According to PET-OMat-S (machine-learned potential), FeIr₆Cu (#123) has a cell volume per atom of 13.9 Å3/atom.
According to HSE06, UIrSi (#62) (+1.5% biaxial strain in the (001) plane) has a net magnetization of 0.67 Bohr magnetons per atom.
At the LDA level, scheelite-type KTcO4 (I41/a) (+1.6% biaxial strain in the (001) plane) shows a calculated direct gap E_g,dir of 3.416 eV.
At the PBEsol level, Na2InGaS4 (Amm2) shows a CBM effective mass of 0.23 m_e.
According to PBEsol, FrKAlAgCl₆ (#216) (remark: without LO-TO splitting) has a maximum zone-center phonon frequency (no LO-TO splitting) of 320 cm^-1.
According to LDA, CsCdN₃O₆ (#146) (remark: doubtful) has a reciprocal of the direction-averaged inverse hole effective mass of 1.403 m_e.
According to MN15-L, 3R-NbS2 (R3m) has a DOS within ~0.2 eV of E_F of 0.927 states/eV per atom and a mean Fermi velocity ⟨v_F⟩ of 2.161 10⁵ m/s.
At the r2SCAN+rVV10 level, V₂TiS₄Se₂ (#156) shows a cell volume per atom of 19.7 Å3/atom.
At the AM05 level, LiLaTe2 (R-3m) shows a cell volume per atom of 31.0 Å3/atom.
According to v2-sregTM, μ-phase Ta₇Fe₆ has a net magnetization of 0.56 Bohr magnetons per atom.
At the AK13 level, Li2GeTe3 (P1) shows a reciprocal of the direction-averaged inverse hole effective mass of 1.193 m_e.
According to r2SCAN, TiAuAl (#194) (-1.5% biaxial strain in the (10-10) plane) has a lattice constant c of 5.668 Å, a volumetric mass density of 9.447 g/cc, an average nearest-neighbor distance of 2.636 Å, a distance from aluminum to the closest atom in its first coordination shell of 2.537 Å, a longest Al–neighbour distance in the first coordination sphere of 2.947 Å and a (101̄0) out-of-plane strain of 1.231 %. As measured, unstrained TiAuAl (InNi2 type, P63/mmc) has a = 4.407, c = 5.829 Å (annealed at 500 C, quenched, X-ray powder diffraction).
According to PBEsol+D3(BJ), C₄HN₅ (#14) (remark: doubtful: it includes the strain energy of another functional's geometry) has a formation energy from the elements of 0.31 eV/atom.
According to r2SCAN+rVV10, AgNCO (#8) has a formation energy from the elements of -0.27 eV/atom.
At the LDA level, C₂Cl₃N (#36) (at 3 GPa) shows a CBM effective mass of 1.21 m_e.
According to r2SCAN, Rb2SrF2I2 (I4/mmm) has a cell volume per atom of 32.1 Å3/atom.